First-principles data

At the HSE06 hybrid DFT level, a Lu atom occupying a U lattice site in intermetallic UNi4Zn in F-43m, cubic (1 in 4) shows a DOS within ~0.4 eV of E_F of 0.609 states/eV per atom.
At the HLE17 level, a neutral interstitial Ar atom in francium lithium aluminum fluoride Fr2LiAlF6 in P-3m1, trigonal (30-atom cell) shows a calculated largest eigenvalue gap in the neighborhood of the Fermi level of 8.440 eV and a calculated gap between the highest occupied and lowest unoccupied levels of 8.440 eV.
According to HSE06+D3, a 2D slab of lithium hafnium chloride Li2HfCl6 in R-3, rhombohedral (1 layer) has a CBM depth below vacuum of 3.40 eV.
According to DFT (PBEsol), a neutral missing N atom (site 3 of 4) in yttrium scandium gallium nitride YSc4GaN6 in P2/m, monoclinic (24-atom cell) has a calculated gap between the highest occupied and lowest unoccupied levels of 0.000 eV.
At the DFT-LDA level, NaLiMn2Cl6 in R3 shows a Voigt–Reuss–Hill shear modulus of 14.93 GPa, a polycrystalline Young's modulus (Hill) of 39.70 GPa, a maximum phonon frequency at Γ (simulation cell) of 264.4 1/cm, a largest single-site spin moment (m_max) of 4.370 μ_B, a magnetocrystalline anisotropy energy (MAE, easy axis positive) of 0.004 meV atom⁻¹ and a MAE density (easy axis if positive) of 0.029 MJ/m³.
According to MACE-MPA-0 (machine-learned potential), Ga4HgAs4S in R3m, rhombohedral has an E_form of -0.32 eV per atom.
At the r2SCAN meta-GGA level, intermetallic Pt4Cu3Al3 in P3m1, trigonal shows an E_form of -0.58 eV per atom.
At the HSE06 hybrid DFT level, the (010) SnGeTe2 surface in Cm, monoclinic (6.4 Å film) shows a CBM depth below vacuum of 4.14 eV.